Simulation summary

## Ga5PdRu4 (space group P4/mmm)
DFT (r2SCAN) results
nearest neighbours (Ru–Ga): 2.54 Å
nearest neighbours (Pd–Ga): 2.68 Å

## CuAg3S2 (space group R-3m)
r2SCAN+rVV10 results
nearest neighbours (Cu–S): 2.10 Å
nearest neighbours (Ag–S): 2.34 Å

## Ce4HfO10 (space group R-3m)
DFT (r2SCAN) results
nearest neighbours (Hf–O): 2.12 Å
nearest neighbours (Ce–O): 2.32 Å

## Ga2CrTi8 (space group Immm)
DFT (r2SCAN) results
nearest neighbours (Ti–Cr): 2.37 Å
nearest neighbours (Ti–Ga): 2.78 Å
nearest neighbours (Ti–Ti): 2.78 Å

## TiAmLiO4 (space group P4/nmm)
DFT (r2SCAN) results
nearest neighbours (Ti–O): 1.78 Å
nearest neighbours (Li–O): 2.00 Å
nearest neighbours (Am–O): 2.31 Å

## ZrMnSe3 (space group C2/m)
DFT (r2SCAN) results
nearest neighbours (Mn–Se): 2.65 Å
nearest neighbours (Zr–Se): 2.68 Å

## ThRb3Cl7 (space group Cm)
r2SCAN+rVV10 results
nearest neighbours (Th–Cl): 2.72 Å
nearest neighbours (Rb–Cl): 3.14 Å

## BaRu(BO3)2 (space group R-3)
DFT (r2SCAN) results
nearest neighbours (B–O): 1.37 Å
nearest neighbours (Ru–O): 1.99 Å
nearest neighbours (Ba–O): 2.73 Å

## Mn2Si (space group I4/mmm)
DFT (r2SCAN) results
nearest neighbours (Mn–Si): 2.48 Å

## L21 InAu2Gd
DFT (r2SCAN) results
nearest neighbours (Au–In): 3.03 Å
nearest neighbours (Gd–Au): 3.03 Å

## PtCaSr (space group Pnma)
DFT (r2SCAN) results
nearest neighbours (Ca–Pt): 2.96 Å
nearest neighbours (Sr–Pt): 3.34 Å

## 1:2 ordered perovskite Ta2MgBa3O9
DFT (r2SCAN) results
nearest neighbours (Ta–O): 1.93 Å
nearest neighbours (Mg–O): 2.12 Å
nearest neighbours (Ba–O): 2.88 Å

## Pt2Bi5 (space group C2/c)
r2SCAN+rVV10 results
nearest neighbours (Pt–Bi): 2.74 Å

## La4NiAl (space group P21/m)
DFT (r2SCAN) results
nearest neighbours (La–Ni): 2.64 Å
nearest neighbours (La–Al): 3.20 Å

## Zn6PdRh (space group Fmmm)
DFT (r2SCAN) results
nearest neighbours (Zn–Zn): 2.61 Å
nearest neighbours (Pd–Zn): 2.64 Å
nearest neighbours (Rh–Zn): 2.64 Å

## BiMg30VO32 (space group P4/mmm)
r2SCAN+U results
nearest neighbours (Mg–O): 1.86 Å
nearest neighbours (V–O): 2.14 Å
nearest neighbours (Bi–O): 2.30 Å